DFT (r2SCAN) predicts that CaYRu2Si2 (P4mm) has a density of 5.495 g/cm³, a mean distance to the nearest neighbour of 2.601 Å, a lattice constant a of 4.238 Å, a lattice constant c of 6.515 Å and a mean distance from the Ca site to its 10 nearest neighbours of 3.115 Å.
hybrid DFT (HSE06) gives LaAgW2O8 (I-4) a density of 7.204 g/cm³, a mean distance to the nearest neighbour of 1.905 Å, a lattice constant a of 5.419 Å, a lattice constant c of 11.65 Å and a mean distance from W to its 4 nearest neighbours of 1.779 Å.
DFT (r2SCAN) predicts that PdGa<sub>2</sub>F<sub>6</sub> (Fm-3m) has a density of 4.333 g/cm³, a mean distance to the nearest neighbour of 2.135 Å, a lattice constant a of 8.202 Å and a mean distance from the Ga site to its 12 nearest neighbours of 2.903 Å.
DFT (PBEsol) predicts that CaLaPd<sub>6</sub>Au<sub>4</sub> (Immm) has a density of 11.87 g/cm³, a mean distance to the nearest neighbour of 2.770 Å, a lattice constant a of 5.396 Å, a lattice constant b of 8.906 Å, a lattice constant c of 9.348 Å and a mean distance from the Ca site to its 18 nearest neighbours of 3.365 Å.
DFT (r2SCAN) predicts that Al<sub>2</sub>InB<sub>2</sub>As<sub>5</sub> (Cm) has a density of 4.742 g/cm³, a mean distance to the nearest neighbour of 2.232 Å, a lattice constant a of 19.79 Å, a lattice constant b of 3.770 Å, a lattice constant c of 5.525 Å and a β of the conventional cell of 106.2 °.
r²SCAN+D3(BJ) gives SbScS<sub>2</sub>Te (Cm) a density of 4.602 g/cm³, a mean distance to the nearest neighbour of 2.616 Å, a lattice constant a of 18.98 Å, a lattice constant b of 3.864 Å, a lattice constant c of 7.083 Å and a β of the conventional cell of 95.03 °.
hybrid DFT (HSE06) gives SrPbS<sub>2</sub>O<sub>8</sub> (P-3m1) a density of 4.147 g/cm³, a mean distance to the nearest neighbour of 1.659 Å, a lattice constant a of 5.359 Å, a lattice constant c of 7.838 Å and a mean distance from the Pb site to its 6 nearest neighbours of 2.525 Å.
DFT (r2SCAN) predicts that SrAgSi<sub>3</sub> (I4mm) has a density of 4.718 g/cm³, a mean distance to the nearest neighbour of 2.686 Å, a lattice constant a of 4.375 Å, a lattice constant c of 10.29 Å and a mean distance from the Si site to its first shell of neighbours of 2.535 Å.
DFT (r2SCAN) predicts that ZrCuNi<sub>3</sub>Ga (R3m) has a density of 8.556 g/cm³, a mean distance to the nearest neighbour of 2.498 Å, a lattice constant a of 4.829 Å, a lattice constant c of 11.55 Å, a mean distance from Ni to its 6 nearest neighbours of 2.402 Å and a mean distance from Cu to its 6 nearest neighbours of 2.376 Å.
DFT (r2SCAN) gives Nb<sub>4</sub>GaGeC<sub>2</sub> (P-6m2) a density of 7.750 g/cm³, a mean distance to the nearest neighbour of 2.338 Å, a lattice constant a of 3.204 Å, a lattice constant c of 12.96 Å and a mean distance from the Ga site to its 12 nearest neighbours of 3.010 Å.
DFT (r2SCAN) predicts that NiTaP<sub>2</sub> (P6<sub>3</sub>/mmc) has a density of 8.970 g/cm³, a mean distance to the nearest neighbour of 2.355 Å, a lattice constant a of 3.368 Å, a lattice constant c of 11.36 Å and a mean distance from the Ta site to its 8 nearest neighbours of 2.608 Å.
r²SCAN+D3(BJ) predicts that InSCl (R3m) has a density of 3.666 g/cm³, a mean distance to the nearest neighbour of 2.383 Å, a lattice constant a of 3.928 Å and a mean distance from the In site to its 4 nearest neighbours of 2.454 Å.
DFT (r2SCAN) predicts that TaZrMo<sub>2</sub>P<sub>4</sub> (Pmm2) has a density of 7.749 g/cm³, a mean distance to the nearest neighbour of 2.495 Å, a lattice constant a of 3.323 Å, a lattice constant b of 6.574 Å, a lattice constant c of 5.768 Å and a mean distance from the Zr site to its 6 nearest neighbours of 2.578 Å.
DFT (r2SCAN) predicts that Rb<sub>2</sub>LiIrBr<sub>6</sub> (P-3m1) has a density of 4.624 g/cm³, a mean distance to the nearest neighbour of 2.748 Å, a lattice constant a of 7.395 Å, a lattice constant c of 6.442 Å and a mean distance from the Rb site to its 18 nearest neighbours of 4.064 Å.
DFT (r2SCAN) gives MgPt (P4/mmm) a density of 11.78 g/cm³, a mean distance to the nearest neighbour of 2.735 Å, a lattice constant a of 2.970 Å, a lattice constant c of 3.505 Å and a mean distance from the Pt site to its 14 nearest neighbours of 2.912 Å.
r²SCAN+D3(BJ) predicts that YBiSe<sub>2</sub>F<sub>2</sub> (Pm) has a density of 6.751 g/cm³, a mean distance to the nearest neighbour of 2.429 Å, a mean distance from Bi to its 3 nearest neighbours of 2.580 Å and a mean distance from Y to its 3 nearest neighbours of 2.217 Å.